Computed values

Task: estimate the PET-OMat-S (machine-learned potential) result for HfW2Ge3Si3 (I4mm).
Answer: elastic modulus C44 133.9 GPa, νH 0.220, vL (polycrystal) 5.499 km s⁻¹, isotropic aggregate VS 3.296 km s⁻¹ and ΘD (elastic) 437.1 K

Task: estimate the MS2 result for NaLaHfSnO6 (I-4) (-0.8% uniaxial strain along [110]).
Answer: calculated band-gap energy 4.48 eV

Task: estimate the DFT-r2SCAN result for BAl2N3 (P3m1).
Answer: calculated band-gap energy 3.67 eV

Task: estimate the DFT-PBE result for the cesium lithium iron fluoride Cs2LiFeF6 (P-3m1).
Answer: magnetic moment per atom 0.50 Bohr magnetons per atom

Q: What does DFT-PBEsol give for zirconium dioxide (ZrO2) (P42/nmc) (+2% [100] uniaxial strain, lateral dimensions fixed)?
A: The E_strained − E_unstrained is 4.579 meV atom⁻¹ and the longitudinal stress in uniaxial tension (+) or compression (−) is 7.003 GPa.

Task: estimate the PET-OMat-S (machine-learned potential) result for intermetallic TiZnGa2 (P4/mmm).
Answer: average volume per atom 15.4 Å³ per atom

Q: What does DFT-PBE give for Li2ZnOSe (P4/mmm) ([100] axis strained uniaxially by +1.2%)?
A: The frequency of the lowest Γ-point optical mode (negative values denote imaginary frequencies) is -39.55 1/cm.

Task: estimate the GFN1-xTB (tight binding) result for ordered InP0.5As0.5 (P-4m2) ((001) in-plane biaxial strain of -1.5%).
Answer: frequency of the lowest Γ-point optical mode (negative values denote imaginary frequencies) 28.93 1/cm

Task: estimate the MACE-MPA-0 (machine-learned potential) result for Hf2ZrNbSe8 (P-4m2).
Answer: average volume per atom 23.5 Å³ per atom

Q: What does r2SCAN+D4 give for Bi4S3Te3 (C2/m) (remark: doubtful: it includes the strain energy of another functional's geometry)?
A: The E_form is -0.32 eV/atom.

Q: What does DFT-PBEsol give for intermetallic Au3InBi (P2/m)?
A: The average volume per atom is 22.3 Å³ per atom.

Q: What does DFT-PBE give for Sm2MnPd2Sb4 (I4/mmm)?
A: The lattice parameter along the a axis is 4.412 Å and the c-axis lattice parameter is 43.06 Å.